Formula & Space group & Theory & Result \\
\hline
Ba3WO6 & P-1 & DFT (r2SCAN) & elastic constant (C45) -1.3 GPa; elastic constant (C46) -8.5 GPa; elastic constant (C56) -5.3 GPa \\
tetragonal Mn5WTa4 & P4/mmm & DFT (r2SCAN) & permittivity at 633 nm (ε1) 20; permittivity at 633 nm (ε2) 38 \\
HfCu6Al6 & Immm & DFT (r2SCAN) & field gradient Vzz (Hf) -3.58 ×10²¹ V/m²; field gradient's asymmetry (Hf) 0.19; quadrupole coupling size (Hf) 292 MHz; highest NQR line (Hf) 62.3 MHz \\
tetragonal NpPaLi2N4 & I-4m2 & DFT (r2SCAN) & nearest neighbours (Li–N) 2.21 Å; nearest neighbours (Np–N) 2.21 Å; nearest neighbours (Pa–N) 2.23 Å \\